Formula; Space group; Case; Theory; Remark; Result
GaCaGe; P6_3/mmc, #194; geometry optimized at the r²SCAN level; r2SCAN; -; "ρλ along the a axis at constant λ 65.6 ×10⁻¹⁶ Ω m²; c-axis ρ₀λ figure of merit in the constant-mean-free-path approximation 27.1 ×10⁻¹⁶ Ω m²; resistivity times electron mean free path (same λ for all states, from the directional mean of the conductivity) 44.5 ×10⁻¹⁶ Ω m²"
Pt2Ca5; C2/c, #15; r²SCAN geometry, b < c < a setting; r²SCAN+SOC; -; resistivity times electron mean free path (same λ for all states, from the directional mean of the conductivity) 29.7 ×10⁻¹⁶ Ω m²
MgGa; I41/a; r2SCAN structure; LAK; -; "ρλ along the a axis at constant λ 14.2 ×10⁻¹⁶ Ω m²; c-axis ρ₀λ figure of merit in the constant-mean-free-path approximation 23.0 ×10⁻¹⁶ Ω m²; resistivity times electron mean free path (same λ for all states, from the directional mean of the conductivity) 16.3 ×10⁻¹⁶ Ω m²"
hexagonal WC; P-6m2, #187; -; LAK; not checked against measurements; "ρλ along the a axis at constant λ 36.3 ×10⁻¹⁶ Ω m²; c-axis ρ₀λ figure of merit in the constant-mean-free-path approximation 36.7 ×10⁻¹⁶ Ω m²; ρλ averaged over directions at constant λ 36.5 ×10⁻¹⁶ Ω m²"
full-Heusler Ni2HfSn; Fm-3m; r2SCAN structure; HSE06; -; resistivity–mean free path product, constant-λ approximation 15.7 ×10⁻¹⁶ Ω m²
Pt3Sb; I4/mmm; r2SCAN structure; LAK; -; "ρλ along the a axis at constant λ 39.3 ×10⁻¹⁶ Ω m²; c-axis ρ₀λ figure of merit in the constant-mean-free-path approximation 178 ×10⁻¹⁶ Ω m²; resistivity times electron mean free path (same λ for all states, from the directional mean of the conductivity) 53.0 ×10⁻¹⁶ Ω m²"
auricupride (AuCu3); -; geometry optimized at the r²SCAN level; r²SCAN+SOC; -; resistivity–mean free path product, constant-λ approximation 9.75 ×10⁻¹⁶ Ω m²
fcc Ag; -; -; PBEsol; not checked against measurements; resistivity–mean free path product, constant-λ approximation 8.36 ×10⁻¹⁶ Ω m²
Hf2Ga; I4/mcm; r2SCAN structure; r2SCAN; -; "ρλ along the a axis at constant λ 15.3 ×10⁻¹⁶ Ω m²; c-axis ρ₀λ figure of merit in the constant-mean-free-path approximation 8.22 ×10⁻¹⁶ Ω m²; resistivity times electron mean free path (same λ for all states, from the directional mean of the conductivity) 11.9 ×10⁻¹⁶ Ω m²"
CuTe2; Pa-3; r2SCAN structure; PBEsol; -; resistivity–mean free path product, constant-λ approximation 20.1 ×10⁻¹⁶ Ω m²
Ba3Sn5; Cmcm; r2SCAN structure, axes b < a < c; r²SCAN+SOC; -; "ρλ along the a axis at constant λ 51.0 ×10⁻¹⁶ Ω m²; ρλ along the b axis at constant λ 38.9 ×10⁻¹⁶ Ω m²; c-axis ρ₀λ figure of merit in the constant-mean-free-path approximation 39.4 ×10⁻¹⁶ Ω m²; resistivity times electron mean free path (same λ for all states, from the directional mean of the conductivity) 42.4 ×10⁻¹⁶ Ω m²"
AlLaGe; I4_1md, #109; geometry optimized at the r²SCAN level; r2SCAN; -; "ρλ along the a axis at constant λ 103 ×10⁻¹⁶ Ω m²; c-axis ρ₀λ figure of merit in the constant-mean-free-path approximation 150 ×10⁻¹⁶ Ω m²; resistivity times electron mean free path (same λ for all states, from the directional mean of the conductivity) 115 ×10⁻¹⁶ Ω m²"
Ga2Mg; P6_3/mmc, #194; geometry optimized at the r²SCAN level; r²SCAN+SOC; -; "ρλ along the a axis at constant λ 15.6 ×10⁻¹⁶ Ω m²; c-axis ρ₀λ figure of merit in the constant-mean-free-path approximation 22.5 ×10⁻¹⁶ Ω m²; resistivity times electron mean free path (same λ for all states, from the directional mean of the conductivity) 17.4 ×10⁻¹⁶ Ω m²"
Nb2Te3; C2/m, #12; r²SCAN geometry, b < c < a setting; r²SCAN+SOC; without dispersion, so weakly bound layers or chains may lie too far apart; resistivity times electron mean free path (same λ for all states, from the directional mean of the conductivity) 67.7 ×10⁻¹⁶ Ω m²
La10Si8O3; P6/mmm, #191; geometry optimized at the r²SCAN level; PBEsol; -; "ρλ along the a axis at constant λ 35.6 ×10⁻¹⁶ Ω m²; c-axis ρ₀λ figure of merit in the constant-mean-free-path approximation 28.3 ×10⁻¹⁶ Ω m²; resistivity times electron mean free path (same λ for all states, from the directional mean of the conductivity) 32.8 ×10⁻¹⁶ Ω m²"
SnAgLu; P6_3mc, #186; geometry optimized at the r²SCAN level; PBEsol; -; "ρλ along the a axis at constant λ 42.9 ×10⁻¹⁶ Ω m²; c-axis ρ₀λ figure of merit in the constant-mean-free-path approximation 97.9 ×10⁻¹⁶ Ω m²; resistivity times electron mean free path (same λ for all states, from the directional mean of the conductivity) 52.8 ×10⁻¹⁶ Ω m²"
CrB-type NiB; -; r²SCAN geometry, a < c < b setting; LAK; -; "ρλ along the a axis at constant λ 14.3 ×10⁻¹⁶ Ω m²; ρλ along the b axis at constant λ 11.1 ×10⁻¹⁶ Ω m²; c-axis ρ₀λ figure of merit in the constant-mean-free-path approximation 8.75 ×10⁻¹⁶ Ω m²; resistivity times electron mean free path (same λ for all states, from the directional mean of the conductivity) 10.9 ×10⁻¹⁶ Ω m²"
Zr9Pt11; I4/m; r2SCAN structure; r²SCAN+SOC; -; "ρλ along the a axis at constant λ 33.5 ×10⁻¹⁶ Ω m²; c-axis ρ₀λ figure of merit in the constant-mean-free-path approximation 21.2 ×10⁻¹⁶ Ω m²; resistivity times electron mean free path (same λ for all states, from the directional mean of the conductivity) 28.1 ×10⁻¹⁶ Ω m²"
AgCd; Pm-3m; -; TASK; "not checked against measurements; the lattice has imaginary phonons at 295 K in one or more functionals"; resistivity–mean free path product, constant-λ approximation 9.03 ×10⁻¹⁶ Ω m²
AgLuSi; P-62m, #189; geometry optimized at the r²SCAN level; r2SCAN; -; "ρλ along the a axis at constant λ 108 ×10⁻¹⁶ Ω m²; c-axis ρ₀λ figure of merit in the constant-mean-free-path approximation 50.3 ×10⁻¹⁶ Ω m²; resistivity times electron mean free path (same λ for all states, from the directional mean of the conductivity) 78.2 ×10⁻¹⁶ Ω m²"
Ni3Li5N3; P-62m, #189; -; HSE06; "not checked against measurements; this method has a lower state, which isn't used"; "ρλ along the a axis at constant λ 217 ×10⁻¹⁶ Ω m²; c-axis ρ₀λ figure of merit in the constant-mean-free-path approximation 3.97 ×10⁻¹⁶ Ω m²; ρλ averaged over directions at constant λ 11.5 ×10⁻¹⁶ Ω m²"
L11 CuPt; R-3m, #166; geometry optimized at the r²SCAN level; LAK; -; "ρλ along the a axis at constant λ 6.71 ×10⁻¹⁶ Ω m²; c-axis ρ₀λ figure of merit in the constant-mean-free-path approximation 15.6 ×10⁻¹⁶ Ω m²; resistivity times electron mean free path (same λ for all states, from the directional mean of the conductivity) 8.29 ×10⁻¹⁶ Ω m²"
D023 Al3Zr; I4/mmm; r2SCAN structure; r2SCAN; -; "ρλ along the a axis at constant λ 16.2 ×10⁻¹⁶ Ω m²; c-axis ρ₀λ figure of merit in the constant-mean-free-path approximation 30.4 ×10⁻¹⁶ Ω m²; resistivity times electron mean free path (same λ for all states, from the directional mean of the conductivity) 19.2 ×10⁻¹⁶ Ω m²"
Al7Cu2Ca3; R-3m, #166; geometry optimized at the r²SCAN level; LAK; -; "ρλ along the a axis at constant λ 13.7 ×10⁻¹⁶ Ω m²; c-axis ρ₀λ figure of merit in the constant-mean-free-path approximation 24.9 ×10⁻¹⁶ Ω m²; resistivity times electron mean free path (same λ for all states, from the directional mean of the conductivity) 16.1 ×10⁻¹⁶ Ω m²"
AgAuCd2; Fm-3m; r2SCAN structure; PBEsol; the lattice has imaginary phonons at 295 K in one or more functionals; resistivity–mean free path product, constant-λ approximation 9.58 ×10⁻¹⁶ Ω m²
In3Sr; P6_3/mmc, #194; geometry optimized at the r²SCAN level; PBEsol; -; "ρλ along the a axis at constant λ 16.9 ×10⁻¹⁶ Ω m²; c-axis ρ₀λ figure of merit in the constant-mean-free-path approximation 10.1 ×10⁻¹⁶ Ω m²; resistivity times electron mean free path (same λ for all states, from the directional mean of the conductivity) 13.8 ×10⁻¹⁶ Ω m²"
CaCu4P2; P42/mnm; r2SCAN structure; HSE06; -; "ρλ along the a axis at constant λ 50.8 ×10⁻¹⁶ Ω m²; c-axis ρ₀λ figure of merit in the constant-mean-free-path approximation 23.8 ×10⁻¹⁶ Ω m²; resistivity times electron mean free path (same λ for all states, from the directional mean of the conductivity) 36.8 ×10⁻¹⁶ Ω m²"
cubic ZrP; -; -; RPBE; not checked against measurements; resistivity–mean free path product, constant-λ approximation 9.66 ×10⁻¹⁶ Ω m²
NiTaGe; Pnma, #62; structure optimized with r2SCAN, axes chosen so that c > a > b; LAK; -; "ρλ along the a axis at constant λ 14.0 ×10⁻¹⁶ Ω m²; ρλ along the b axis at constant λ 22.7 ×10⁻¹⁶ Ω m²; c-axis ρ₀λ figure of merit in the constant-mean-free-path approximation 24.4 ×10⁻¹⁶ Ω m²; resistivity times electron mean free path (same λ for all states, from the directional mean of the conductivity) 19.2 ×10⁻¹⁶ Ω m²"
Nb3Ru5B2; P4/mbm; r2SCAN structure; PBEsol; -; "ρλ along the a axis at constant λ 82.5 ×10⁻¹⁶ Ω m²; c-axis ρ₀λ figure of merit in the constant-mean-free-path approximation 13.6 ×10⁻¹⁶ Ω m²; resistivity times electron mean free path (same λ for all states, from the directional mean of the conductivity) 30.7 ×10⁻¹⁶ Ω m²"
Ir7Sc4Ge6; Im-3m, #229; geometry optimized at the r²SCAN level; HSE06; -; resistivity–mean free path product, constant-λ approximation 25.9 ×10⁻¹⁶ Ω m²
NiYSi; Pnma, #62; structure optimized with r2SCAN, axes chosen so that c > a > b; r2SCAN; -; "ρλ along the a axis at constant λ 23.7 ×10⁻¹⁶ Ω m²; ρλ along the b axis at constant λ 9.91 ×10⁻¹⁶ Ω m²; c-axis ρ₀λ figure of merit in the constant-mean-free-path approximation 21.7 ×10⁻¹⁶ Ω m²; resistivity times electron mean free path (same λ for all states, from the directional mean of the conductivity) 15.9 ×10⁻¹⁶ Ω m²"